rutile TiO2 with 1 Be for Ti and 1 O vacancy in 12 formula units, lowest arrangement found, stress-free, space group P1, the ideal rutile cell's axes a ≤ b, single domain at 0 K and fixed strain by PBEsol (remark: the same calculation in r2SCAN+rVV10 missed its lab check; a very soft mode makes the permittivity uncertain along one axis; the cell is polar, so this may be a frozen ferroelectric's response; undoped rutile TiO2 comes out much too soft) -> mean static relative permittivity 151, ε_s along a 98.1, ε_b(0) 95.0, static relative permittivity along the c axis 260
ZrO2 in the monoclinic P21/c structure, Al content 6.25% of cation sites, oxygen-vacancy content 1.56% compensating and 3.12% uncompensated, per oxygen site, fully relaxed Zr30Al2O61 supercell, one special quasi-random structure by r2SCAN+rVV10 (remark: not checked against measurements) -> one third of the trace of the static dielectric tensor at fixed strain 19.2, ε_∞ (mean) 5.30, lowest principal static dielectric constant at constant strain 15.7, intermediate principal static dielectric constant (strain-clamped) 20.0, largest eigenvalue of the static dielectric tensor at fixed strain 22.0
Lu-doped monoclinic Hf0.5Zr0.5O2 (P21/c) with Lu on 12.5% of cation sites and charge-compensating vacancies on 3.12% of O sites, fully relaxed Hf14Zr14Lu4O62 supercell, one special quasi-random structure by PBEsol -> one third of the trace of the static dielectric tensor at fixed strain 18.4, lowest principal static dielectric constant at constant strain 15.7, intermediate principal static dielectric constant (strain-clamped) 18.9, largest eigenvalue of the static dielectric tensor at fixed strain 20.5
perovskite SrTiO3 with 1 Y for Ti and 1 Nb for Ti in 4 formula units, lowest arrangement found, stress-free, space group P1, pseudocubic axes a ≤ b ≤ c, single domain at 0 K and fixed strain by PBEsol (remark: the same calculation in r2SCAN+rVV10 missed its lab check; the cell is polar, so this may be a frozen ferroelectric's response; omits the quantum motion that keeps real SrTiO3 non-polar) -> mean static relative permittivity 40.5, ε_s along a 37.6, ε_b(0) 36.2, static relative permittivity along the c axis 47.6
polar orthorhombic (Pca21) Hf0.5Zr0.5O2 with Ti on 6.25% of the cation sites, (111) film at +2% biaxial strain, one quasi-random Hf15Zr15Ti2O64 cell by r2SCAN (remark: not checked against measurements) -> one third of the trace of the static dielectric tensor at fixed strain 29.4, through-thickness static dielectric constant at fixed strain 28.0, ε_∞ (mean) 4.94, static dielectric tensor component ε_11 at fixed strain, with 1 along the long axis a 22.7, static dielectric constant along b at fixed strain 32.2, ε_33^S (static, polar axis c) 33.3
tetragonal (P42/nmc) Hf0.5Zr0.5O2 with Mg on 3.12% of the cation sites and compensating vacancies on 1.56% of the O sites, clamped to the polar phase's (001) plane at -3% biaxial strain, in its own lowest orientation, one quasi-random Zr16Hf15MgO63 cell by LDA (remark: the same calculation in r2SCAN+rVV10 missed its lab check) -> one third of the trace of the static dielectric tensor at fixed strain 35.6, out-of-plane static dielectric constant at fixed strain, with the fourfold axis along the film normal 19.5, lowest principal static dielectric constant at constant strain 19.5, intermediate principal static dielectric constant (strain-clamped) 39.9, largest eigenvalue of the static dielectric tensor at fixed strain 47.2
P42/nmc Hf0.75Zr0.25O2 containing 4.69% uncompensated V_O per O site, fully relaxed Hf24Zr8O61 supercell, one special quasi-random structure by PBEsol (remark: the same calculation in r2SCAN+rVV10 missed its lab check; functionals disagree widely) -> one third of the trace of the static dielectric tensor at fixed strain 81.6, lowest principal static dielectric constant at constant strain 19.1, intermediate principal static dielectric constant (strain-clamped) 102.8, largest eigenvalue of the static dielectric tensor at fixed strain 122.9
Mg- and Mo-codoped o-ZrO2 (Pca2₁), Mg at 3.12% and Mo at 3.12% of the cation sublattice, fully relaxed Zr30MgMoO64 supercell, one special quasi-random structure by r2SCAN -> one third of the trace of the static dielectric tensor at fixed strain 28.2, static dielectric tensor component ε_11 at fixed strain, with 1 along the long axis a 22.6, static dielectric constant along b at fixed strain 29.8, ε_33^S (static, polar axis c) 32.1
Al-doped monoclinic ZrO2 (P21/c) with Al on 6.25% of cation sites and charge-compensating vacancies on 1.56% of O sites, fully relaxed Zr30Al2O63 supercell, one special quasi-random structure by HSE06 -> one third of the trace of the static dielectric tensor at fixed strain 18.6, lowest principal static dielectric constant at constant strain 16.0, intermediate principal static dielectric constant (strain-clamped) 19.0, largest eigenvalue of the static dielectric tensor at fixed strain 20.8
Lu-doped monoclinic Hf0.5Zr0.5O2 (P21/c) with Lu on 6.25% of cation sites and charge-compensating vacancies on 1.56% of O sites, -2% biaxial strain relative to the polar phase's (001) plane, lowest-energy orientation for this phase, one Hf15Zr15Lu2O63 SQS cell by LDA (remark: not checked against measurements) -> one third of the trace of the static dielectric tensor at fixed strain 17.3, ε_⊥ at constant strain (long axis ∥ film normal, twofold axis in the film plane) 14.9, ε_∞ (mean) 5.11, lowest principal static dielectric constant at constant strain 14.8, intermediate principal static dielectric constant (strain-clamped) 18.2, largest eigenvalue of the static dielectric tensor at fixed strain 19.0
anatase-phase TiO2/ZrO2 superlattice with (001) interfaces, 3 and 1 cation planes in turn, stress-free, space group C2, the ideal anatase cell's axes a ≤ b, single domain at 0 K and fixed strain by PBEsol (remark: the same calculation in r2SCAN+rVV10 missed its lab check; the cell is polar, so this may be a frozen ferroelectric's response) -> mean static relative permittivity 50.5, static dielectric constant perpendicular to the layers 25.1, ε_s along a 63.2, ε_b(0) 63.2, static relative permittivity along the c axis 25.2
yttrium–cerium co-doped tetragonal ZrO2 (P42/nmc), on 12.5% and 6.25% of cation sites respectively, with 3.12% of O sites vacant as compensation, fully relaxed Zr26Y4Ce2O62 supercell, one special quasi-random structure by HSE06 (remark: the same calculation in r2SCAN+rVV10 missed its lab check; the tetragonal cell is distorted, and is tetragonal only on average) -> one third of the trace of the static dielectric tensor at fixed strain 29.5, lowest principal static dielectric constant at constant strain 24.4, intermediate principal static dielectric constant (strain-clamped) 28.1, largest eigenvalue of the static dielectric tensor at fixed strain 35.9
ZrO2:Sr (Pca2₁, Sr on 6.25% of cation sites, 3.12% of O sites vacant for charge balance), dopants filling adjacent (010) cation planes in turn, unstrained Zr30Sr2O62 supercell by r2SCAN+rVV10 -> one third of the trace of the static dielectric tensor at fixed strain 25.1, static dielectric tensor component ε_11 at fixed strain, with 1 along the long axis a 22.7, static dielectric constant along b at fixed strain 25.4, ε_33^S (static, polar axis c) 27.2
anatase TiO2 with 4 F for O and 1 Ti vacancy in 8 formula units, lowest arrangement found, stress-free, space group P2, the ideal anatase cell's axes a ≤ b, single domain at 0 K and fixed strain by r2SCAN+rVV10 with PBEsol's Born charges and ε∞ (remark: this method missed its lab check) -> mean static relative permittivity 43.2, ε_s along a 54.6, ε_b(0) 54.6, static relative permittivity along the c axis 20.6
CaHfO3 crystallized in a perovskite lattice, (110)-oriented film under -2% biaxial strain, Pnma phase, pseudocubic axes with a ≤ b, single domain, constant strain, T = 0 K by LDA (remark: not checked against measurements) -> mean static relative permittivity 25.2, zero-frequency dielectric constant for E ⊥ film plane 23.9, ε_s along a 23.5, ε_b(0) 23.5, static relative permittivity along the c axis 28.6
monoclinic (P21/c) HfO2 with N on 3.12% of the anion sites and compensating vacancies on 1.56% of the O sites, stress-free, Hf32O61N2 cell by PBEsol -> one third of the trace of the static dielectric tensor at fixed strain 18.2, lowest principal static dielectric constant at constant strain 15.4, intermediate principal static dielectric constant (strain-clamped) 19.0, largest eigenvalue of the static dielectric tensor at fixed strain 20.3